Simulation summary

Compound	Symmetry	Functional	ρλ product along the least favorable axis [×10⁻¹⁶ Ω m²]
tetragonal Pd2ZnIn	P4/mmm	DFT (r2SCAN)	9.60
tetragonal TaNiPd6	I4/mmm	DFT (r2SCAN)	18.8